Simulation summary

Q: What does PBE give for Au substituting for Ir in IrCo3GeSi3 (R3) (1 in 4) (remark: doubtful: it includes the strain energy of another functional's geometry)?
A: The energy of substitution is 2.38 eV.

Task: estimate the LDA result for the (0 1 0) Ga₃AsSb₂ surface (Imm2) (12.9 Å thick layer).
Answer: theoretical bandgap 0.33 eV

Q: What does PBEsol give for the (100) surface of CsRbO2 (Imm2) (4.2 Å film)?
A: The surface formation energy is 0.32 J/m2.

Q: What does HSE06@PBE give for the (0001) surface of α-Ga2O3 (R-3c) (6.7 Å film)?
A: The E_vac − E_VBM is 8.54 eV.

Task: estimate the HSE06@PBE result for the (0 1 0) AlB₂N₃ surface (Cm) (7.9 Å thick layer).
Answer: E_vac − E_VBM 5.97 eV

Q: What does PBE give for a neutral sulfur vacancy (site 3 of 3) in a sheet of Pt₂SnS₃Se₃ (supercell of 27 atoms) (remark: doubtful)?
A: The electron affinity is 4.42 eV.

Q: What does LDA give for the (0001) lonsdaleite-type elemental tin surface (hydrogen-terminated film, 7.7 Å thick)?
A: The theoretical bandgap is 0.00 eV.
In the lab, bulk Sn (α, Fd-3m) shows a band gap of 0.0 eV (0 K).

Q: What does WC give for the (1 1 0) Ni₃PtFe₂ surface (P4/mmm) (7.3 Å thick layer)?
A: The work function φ is 4.54 eV.